DFT results

[ωB97X-D3(BJ)] gaseous InFBr, name: bromofluoroindium: In partial atomic charge (Hirshfeld) = 0.57 e, F partial atomic charge (Hirshfeld) = -0.36 e, Br partial atomic charge (Hirshfeld) = -0.21 e, Hirshfeld spin population on the In atom = 0.68, Hirshfeld spin population on the F atom = 0.10, Hirshfeld spin population on the Br atom = 0.21
[ωB97X-D3(BJ)] gaseous InF3(C2H4), name: (ethylene)trifluoroindium: In partial atomic charge (Hirshfeld) = 0.81 e, Hirshfeld charge per F atom = -0.36 e, stockholder (Hirshfeld) charge on the coordinated ethene = 0.26 e
[ωB97X-D3(BJ)] gaseous In(SH)2⁻, singlet, anion of: bis(sulfanyl)indium: In partial atomic charge (Hirshfeld) = -0.09 e, stockholder (Hirshfeld) charge on each SH fragment = -0.46 e
[ωB97X-D3(BJ)] gaseous In(NEtMe)3, name: tris(ethylmethylamido)indium: In partial atomic charge (Hirshfeld) = 0.64 e, least positive Hirshfeld charge on one ethylmethylamido ligand = -0.23 e, most positive Hirshfeld charge on one ethylmethylamido ligand = -0.20 e
[ωB97X-D3(BJ)] gaseous InHBr⁺, singlet, cation of: bromohydridoindium: In partial atomic charge (Hirshfeld) = 0.96 e, H partial atomic charge (Hirshfeld) = 0.01 e, Br partial atomic charge (Hirshfeld) = 0.03 e
[ωB97X-D3(BJ)] gaseous InF3(PMe3), name: trifluoro(trimethylphosphine)indium: In partial atomic charge (Hirshfeld) = 0.65 e, Hirshfeld charge per F atom = -0.39 e, Hirshfeld charge on the trimethylphosphine ligand = 0.51 e
[ωB97X-D3(BJ)] gaseous InCl3(NH3), name: amminetrichloroindium: In partial atomic charge (Hirshfeld) = 0.55 e, Hirshfeld charge per Cl atom = -0.28 e, stockholder (Hirshfeld) charge on the ammine group = 0.30 e
[ωB97X-D3(BJ)] gaseous InMe3(PMe3)⁺, doublet, cation of: trimethyl(trimethylphosphine)indium: In partial atomic charge (Hirshfeld) = 0.53 e, least positive Hirshfeld charge on one methyl ligand = -0.11 e, most positive Hirshfeld charge of an individual coordinated methyl group = 0.18 e, Hirshfeld charge on the trimethylphosphine ligand = 0.50 e, Hirshfeld spin population on the In atom = 0.12, lowest spin population on any one methyl ligand from Hirshfeld analysis = 0.03
[ωB97X-D3(BJ)] gaseous InH(NMe2)2⁻, doublet, anion of: bis(dimethylamido)hydridoindium: In partial atomic charge (Hirshfeld) = 0.15 e, charge from Hirshfeld population analysis on the lone H bound to the central In = -0.22 e, Hirshfeld charge of the most electron-rich dimethylamido ligand = -0.48 e, max. Hirshfeld charge per NMe₂ ligand = -0.46 e, Hirshfeld spin population on the In atom = 0.71, Hirshfeld atomic spin population of the lone hydrogen atom on the central indium = 0.10
[ωB97X-D3(BJ)] gaseous In(SH)⁻, doublet, anion of: (sulfanyl)indium: In partial atomic charge (Hirshfeld) = -0.51 e, q_Hirshfeld(SH) = -0.49 e, Hirshfeld spin population on the In atom = 0.93, Hirshfeld spin population on the sulfanyl ligand = 0.07
[ωB97X-D3(BJ)] gaseous InH, name: indium monohydride: In partial atomic charge (Hirshfeld) = 0.23 e, H partial atomic charge (Hirshfeld) = -0.23 e
[ωB97X-D3(BJ)] gaseous In(NMe2)2⁺, singlet, cation of: bis(dimethylamido)indium (remark: a ground state's spin is unsure): In partial atomic charge (Hirshfeld) = 0.90 e, net charge on each dimethylamido ligand from Hirshfeld population analysis = 0.05 e
[ωB97X-D3(BJ)] gaseous InMe2(iBu)⁻, doublet, anion of: isobutyldimethylindium: In partial atomic charge (Hirshfeld) = 0.10 e, Hirshfeld charge on each CH3 ligand = -0.36 e, Hirshfeld charge on the isobutyl ligand = -0.38 e, Hirshfeld spin population on the In atom = 0.74, Hirshfeld spin population of each methyl group bound to the central atom = 0.09, Hirshfeld spin population on the isobutyl ligand = 0.09
[ωB97X-D3(BJ)] gaseous InCl2(PH3)⁺, singlet, cation of: dichloro(phosphine)indium: In partial atomic charge (Hirshfeld) = 0.74 e, Hirshfeld charge per Cl atom = -0.13 e, q_Hirshfeld(PH3) = 0.52 e
[ωB97X-D3(BJ)] gaseous InH3(py)⁺, doublet, in loosely held pieces, cation of: trihydrido(pyridine)indium: In partial atomic charge (Hirshfeld) = 0.43 e, Hirshfeld spin population on the In atom = 0.74
[ωB97X-D3(BJ)] gaseous InHMe, name: hydrido(methyl)indium: In partial atomic charge (Hirshfeld) = 0.34 e, charge from Hirshfeld population analysis on the lone H bound to the central In = -0.16 e, sum of Hirshfeld atomic charges over the CH3 ligand = -0.19 e, Hirshfeld spin population on the In atom = 0.73, Hirshfeld atomic spin population of the lone hydrogen atom on the central indium = 0.12, Hirshfeld-partitioned spin population of the methyl fragment = 0.15
[ωB97X-D3(BJ)] gaseous InMe(OtBu), name: (tert-butoxo)(methyl)indium: In partial atomic charge (Hirshfeld) = 0.43 e, sum of Hirshfeld atomic charges over the CH3 ligand = -0.13 e, Hirshfeld (stockholder) charge of the t-butoxy moiety = -0.30 e, Hirshfeld spin population on the In atom = 0.63, Hirshfeld-partitioned spin population of the methyl fragment = 0.23, Hirshfeld spin density on the OtBu ligand = 0.14
[ωB97X-D3(BJ)] gaseous InCl3(NHMe2)⁺, doublet, in loosely held pieces, cation of: trichloro(dimethylamine)indium: In partial atomic charge (Hirshfeld) = 0.71 e, min. signed Hirshfeld charge on one Cl atom = -0.21 e, highest Hirshfeld charge on any Cl atom = -0.14 e, Hirshfeld spin population on the In atom = 0.00, lowest Hirshfeld atomic spin density among the Cl atoms = 0.00, highest chlorine atomic spin population (Hirshfeld) = 0.01
[ωB97X-D3(BJ)] gaseous InMeF(dmp)⁻, doublet, rearranged, anion of: (3-dimethylaminopropyl)fluoro(methyl)indium (remark: the ion is at best metastable): In partial atomic charge (Hirshfeld) = 0.15 e, F partial atomic charge (Hirshfeld) = -0.44 e, Hirshfeld spin population on the In atom = 0.71, Hirshfeld spin population on the F atom = 0.03
[ωB97X-D3(BJ)] gaseous InS, name: indium monosulfide: In partial atomic charge (Hirshfeld) = 0.40 e, S partial atomic charge (Hirshfeld) = -0.40 e, Hirshfeld spin population on the In atom = 0.49, Hirshfeld spin population on the S atom = 0.51
[ωB97X-D3(BJ)] gaseous InH2(AsH3)⁻, singlet, anion of: (arsine)dihydridoindium: In partial atomic charge (Hirshfeld) = -0.38 e, lowest Hirshfeld charge q(H) of any H atom bonded only to the central In = -0.27 e, most positive charge from Hirshfeld population analysis for a terminal hydrogen attached to the indium centre = -0.25 e, Hirshfeld charge on the arsine ligand = -0.10 e
[ωB97X-D3(BJ)] gaseous In(EtCp)Me⁻, singlet, rearranged, anion of: (ethylcyclopentadienyl)(methyl)indium: In partial atomic charge (Hirshfeld) = 0.10 e
[ωB97X-D3(BJ)] gaseous InMe2F, name: fluorodimethylindium: In partial atomic charge (Hirshfeld) = 0.70 e, Hirshfeld charge on each CH3 ligand = -0.15 e, F partial atomic charge (Hirshfeld) = -0.41 e
[ωB97X-D3(BJ)] gaseous In(SiH3)3⁻, doublet, anion of: tris(silyl)indium: In partial atomic charge (Hirshfeld) = -0.05 e, Hirshfeld charge on each silyl ligand = -0.32 e, Hirshfeld spin population on the In atom = 0.66, Hirshfeld spin population on each silyl ligand = 0.11